When Cs6Mg5As4S2 (#72) is calculated with HSE06+D3, the formation enthalpy is -1.02 eV atom⁻¹. We ran r2SCAN on HoZnPO (#186) (remark: 4f levels left out) and found that its calculated band gap E_g is 1.17 eV.